Calculated properties

scalar-relativistic r2SCAN run on an isolated pair of neutral Tc and I atoms, lowest electronic state found, head-on collision, by centre-of-mass energy (remark: not checked against measurements) finished: apsis of the collision at 300 eV = 0.972 angstrom, apsis of the collision at 1000 eV = 0.712 angstrom, apsis of the collision at 3000 eV = 0.512 angstrom
PBEsol on r2SCAN geometries run on V_Zr in a-Ru₅₀Zr₅₀, averaged over the different sites (remark: not checked against measurements; a learned potential made the glass; only 1 site gave a value; sites were chosen for an easy hop of the host's atom) finished: vacancy migration energy by exchange with an adjacent Zr atom = 0.32 eV
rev-vdW-DF2 run on Al(MeCp)I adsorbed on Al/Sc-terminated Al3Sc(111) (remark: this method missed its lab check; an adsorbate has partly split) finished: formation energy (reference phases: Al(s), CH₄(g), HI(g), H₂(g)) = 3.65 eV
transition-state theory with Eckart tunneling on ωB97M-V//ωB97X-D3(BJ) run on gas-phase reaction Al(CH3)3 + Si(OH)3(Si(OH)3) → Al(Si(OH)3)(CH3)2 + Si(OH)3(CH3), second reactant: a molecular model of an oxygen vacancy, which is an Si-Si bond; surface modeled: silica (remark: not checked against measurements; the pair has a much lower bound form, so the molecule may stay on the site instead; another of the model's groups binds in the highest saddle, which may lie too low) finished: log10 k_HPL at 100 °C (k in cm³/molecule/s) = -23.0, log10 k_HPL at 200 °C (k in cm³/molecule/s) = -21.6, log10 k_HPL at 300 °C (k in cm³/molecule/s) = -20.6, log10 k_HPL at 400 °C (k in cm³/molecule/s) = -20.0
DFT-PBEsol run on CoSi₂, (223) surface plane, CaF₂ structure, non-reconstructed, cut off-axis from (111), complete Si–Co–Si sandwich atop each terrace, step-edge termination of minimum PBEsol energy midway between the Si-rich and Co-rich limits, fewest neighbors on Si (5), 1 more Si per edge repeat than bulk and terraces account for (remark: not checked against measurements) finished: surface formation energy (chemical potentials midway between the pure elements' limits) = 1.95 J m⁻²
r2SCAN + Boltzmann transport with a constant relaxation time run on tetragonal LaAlGe (space group #109), r2SCAN-optimized geometry (remark: this method missed its lab check on Hall coefficients for a constant mean free path) finished: ordinary Hall coefficient for B ∥ a and ωcτ ≪ 1 at 295 K (RH < 0 for electrons) = -7.11 ×10⁻¹⁰ m³/C, low-field ordinary Hall coeff. (295 K, B ∥ c, n-type negative) = 85.0 ×10⁻¹⁰ m³/C, direction-averaged initial slope dρ_H/dB of the ordinary Hall resistivity at 295 K (negative if electron-like) = 23.6 ×10⁻¹⁰ m³/C
r2SCAN ΔSCF on r2SCAN+rVV10 geometries run on clean Ru(0001) surface, O atom (in C3NiO3; bonded to C; O-C 1.17 Å; one of 2 alike) of the adsorbed product of the step Ni(CO)4 → Ni(CO)3* + CO*, areal coverage of 0.99 per square nanometer (remark: not checked against measurements; the product may have lower forms) finished: ΔBE(O 1s) vs. O bonded to C in Ni(CO)₄(g) (adsorbate-free surface work function Φ added) = -3.97 eV, initial-state part of BE(O 1s) + Φ(adsorbate-free surface) − BE(1s of C-bonded O in Ni(CO)₄ gas) = -0.77 eV, final-state relaxation contribution to the O 1s chemical shift from oxygen bonded to carbon in the free Ni(CO)₄ molecule, vacuum-referenced by adding the adsorbate-free surface's work function = -3.20 eV
rev-vdW-DF2 run on reaction Ir(EtCp)(cod)* → Ir(cyclo[CCH2CH2CHCHCH2CH2CH])(EtCp)* + H* on Ir(111) precovered with 7.4 O per nm², 1.61 nm² cell, cod: 1,5-cyclooctadiene (remark: this method missed its lab check on clean surfaces' barriers; any barrier to entering the layer is left out) finished: energy of the activated complex relative to the reactant in the gas phase = -0.21 eV